Crystal  Case  Functional  Remark  C_Q(⁷¹Ga) [MHz]
a-InGaZnO4 cooled at a rate of 3 × 10¹² K/s  Ga atom (bonded to 4 O at 1.81 to 1.84 Å), no defects, quench #7  r2SCAN with semicore states  such values missed their lab check; a learned potential made the glass  -6.2